| Formula | Symmetry | Method | Result |
|---|---|---|---|
| LaIrSi | P213 | r²SCAN | density 9.05 g/cm³; energy above competing phases -68 meV/atom; cohesive energy 6.34 eV/atom; states at Fermi level 0.31 per eV per atom |
| InAsTe2 | R-3m | HSE | calculated band gap 0.00 eV |